When a substitutional tungsten impurity at the hafnium site in HfCoSi (Pnma, #62) (1-in-8 replacement) is calculated with hybrid DFT (HSE06) (remark: doubtful: it includes the strain energy of another functional's geometry), the substitutional energy is 1.12 eV.
We ran HISS on ordered W₀.₇₅Mo₀.₂₅N(010) surface (Pmn2₁, #31) (11.4 Å thick layer) and found that its electronic DOS in a window of about ±0.2 eV centered on the Fermi energy is 0.339 states/eV per atom.